## Pd6Ag2B (Fm-3m), (1 1 1) surface plane, film thickness 9.3 Å
DFT-r2SCAN results
workfunction: 4.81 eV

## Ni2AuCu8 (C2/m), (0 0 1) surface plane, film thickness 11.0 Å
r²SCAN+rVV10 results
remark: doubtful: it includes the strain energy of another functional's geometry
specific surface energy: 2.55 J m⁻²

## Cd4SnS3Te2 (Cm), V_Te[0] (next to 3 Cd and 3 Sn), 30-atom supercell, referenced to the pure elements
OFR2 results
remark: doubtful: it includes the strain energy of another functional's geometry
formation energy: 1.48 eV

## ordered Cd0.375Hg0.625O (P1)
rev-vdW-DF2 results
enthalpy of formation: -0.68 eV per atom

## Ba5Se3STe (Cm)
PET-OMAD-S (machine-learned potential) results
atomic volume: 35.9 Å^3/atom

## Al3NP2 (P3m1)
r²SCAN+SOC results
calculated max. energy gap near EF: 0.576 eV
calculated HOMO-LUMO energy gap ΔEHL: 0.576 eV

## YAu2 (I4/mmm), (001) surface, 17.9 Å film
DFT-HSE06 results
calculated energy band gap: 0.00 eV

## Mn4AlC2As (P-6m2), Si_C, 1 out of 8
DFT-PBEsol results
mean density of states in a window of roughly ±0.4 eV centred on EF: 0.629 states/eV per atom
near-EF spin polarization: -12.44 %
M_tot per cell: 23.49 μ_B
maximum atom-resolved spin moment: 1.804 μ_B

## TiTaNbIr (F-43m), (110) surface, 13.4 Å film
MS-B86bl results
remark: doubtful: it includes the strain energy of another functional's geometry
specific surface energy: 2.52 J m⁻²

## chalcopyrite cadmium germanium diarsenide, Mo_Cd, 1 out of 8
DFT-r2SCAN results
substitution energy E_sub: 2.08 eV

## Nb4N5 (I4/m), Hf substituting for Nb, 25% Hf
DFT-r2SCAN results
mean density of states in a window of roughly ±0.4 eV centred on EF: 0.203 states/eV per atom

## Ba3CaRu2O9 (P-3m1), Fe substituting for Ru, 16.7% Fe
OFR2 results
mean density of states in a window of roughly ±0.4 eV centred on EF: 0.179 states/eV per atom
M_tot per cell: 0.000 μ_B
maximum atom-resolved spin moment: 2.168 μ_B

## Zr6Sn2Ge (P-62m)
DFT-PBEsol results
atomic volume: 21.5 Å^3/atom

## L12 TbTl3
DFT-PBEsol results
remark: not the ground state; doubtful
mean density of states in a window of roughly ±0.4 eV centred on EF: 1.817 states/eV per atom

## Co8Pt3 (C2/m)
PET-OMat-S (machine-learned potential) results
enthalpy of formation: -0.06 eV per atom

## hexagonal tungsten silicide (P6222), Na_W, 1 out of 9
PET-OMat-S (machine-learned potential) results
substitution energy E_sub: 3.49 eV